compound  space group  system  theory  ionization energy [eV]
iridarsenite (iridium diarsenide)  P2₁/c, no. 14  (100)-oriented surface  r2SCAN  5.29
Ag₂S₃(010)  Fdd2, no. 43  -  r2SCAN+rVV10  5.29